DFT results

r²SCAN gives a pair made of Si replacing Al and Cl replacing O in α-Al2O3 (ground-state configuration in each charge state) (remark: the supercell may bias an open shell's anisotropy; not checked against measurements) a formation energy shift per percent of tensile biaxial (001) strain, q = -1, at E_F = E_V of -737 meV/%, a strain derivative of the defect formation energy for uniaxial stress along [100] (tensile strain positive), charge state -1, E_F at the VBM, minimum over defect orientations of -318 meV/% and a strain coefficient of the formation energy (tension positive) for uniaxial loading along [100] with free lateral relaxation, most positive over orientations, charge -1, Fermi level at E_V of -208 meV/%.
r²SCAN gives a pair made of P replacing Si and N replacing O in zircon-type ZrSiO4 (ground-state configuration in each charge state) (remark: the supercell may bias an open shell's anisotropy; not checked against measurements) a formation energy shift per percent of tensile biaxial (001) strain, q = +1, at E_F = E_V of -41 meV/%, a strain derivative of the defect formation energy for uniaxial stress along [100] (tensile strain positive), charge state +1, E_F at the VBM, minimum over defect orientations of -33 meV/% and a strain coefficient of the formation energy (tension positive) for uniaxial loading along [100] with free lateral relaxation, most positive over orientations, charge +1, Fermi level at E_V of -7 meV/%.
r²SCAN predicts that a pair made of Nb replacing Hf and Ba replacing Hf in monoclinic HfO2 in P21/c (ground-state configuration in each charge state) (remark: the pair may not be bound; the supercell may bias an open shell's anisotropy; not checked against measurements) has a formation energy shift per percent of tensile biaxial (001) strain, q = -3, at E_F = E_V of -489 meV/% and a dE_f/dε (uniaxial stress ∥ [100], tensile ε > 0, q = -3, E_F = E_VBM) of -245 meV/%.
HSE06 gives a pair made of Fe replacing Ga and F replacing O in beta-Ga2O3 (ground-state configuration in each charge state) (remark: the supercell may bias an open shell's anisotropy; not checked against measurements) a formation energy sensitivity to equibiaxial tensile strain in the (001) plane for the defect with charge 0, ∂E_form/∂ε of -99 meV/% and a strain coefficient of the formation energy for uniaxial stress along [100], tension positive, charge state q = 0 of -9 meV/%.
HSE06 predicts that a pair made of Sb replacing Sn and Ga replacing Sn in rutile SnO2 (ground-state configuration in each charge state) (remark: the supercell may bias an open shell's anisotropy; not checked against measurements) has a formation energy shift per percent of tensile biaxial (001) strain, q = +1, at E_F = E_V of 74 meV/% and a dE_f/dε (uniaxial stress ∥ [100], tensile ε > 0, q = +1, E_F = E_VBM) of 15 meV/%.
DD-r2SCAN gives Tc on Ge's site in rutile GeO2 in P42/mnm (in its lowest form at each charge) (remark: the supercell may bias an open shell's anisotropy; not checked against measurements) a formation energy sensitivity to equibiaxial tensile strain in the (001) plane for the defect with charge 0, ∂E_form/∂ε of -90 meV/% and a strain coefficient of the formation energy for uniaxial stress along [100], tension positive, charge state q = 0 of -24 meV/%.
DD-r2SCAN gives a pair made of a La vacancy and F replacing O in rhombohedral LaAlO3 in R-3c (ground-state configuration in each charge state) (remark: rough, as the host's stress is far from linear; the supercell may bias an open shell's anisotropy; not checked against measurements) a formation energy sensitivity to equibiaxial tensile strain in the (001) plane for the defect with charge 0, ∂E_form/∂ε of -17 meV/%, a strain derivative of the defect formation energy for uniaxial stress along [100] (tensile strain positive), charge state 0, minimum over defect orientations of -12 meV/% and a maximum ∂E_form/∂ε over orientations, uniaxial tension along [100] with lateral relaxation, charge state 0 of 12 meV/%.
r²SCAN predicts that a pair made of Na replacing Ca and Na replacing Ca in CaF2 in Fm-3m (ground-state configuration in each charge state) (remark: the spin is unsure; the supercell may bias an open shell's anisotropy; not checked against measurements) has a biaxial strain coefficient of the defect formation energy ((001) plane, tensile positive), lowest value over all orientations, charge state +1, Fermi energy at the valence-band edge of -189 meV/%, an upper bound over defect orientations of the formation energy change per unit tensile biaxial strain in the (001) plane, charge +1, Fermi level at VBM of 36 meV/%, a strain derivative of the defect formation energy for uniaxial stress along [110] (tensile strain positive), charge state +1, E_F at the VBM, minimum over defect orientations of -64 meV/% and a strain coefficient of the formation energy (tension positive) for uniaxial loading along [110] with free lateral relaxation, most positive over orientations, charge +1, Fermi level at E_V of 10 meV/%.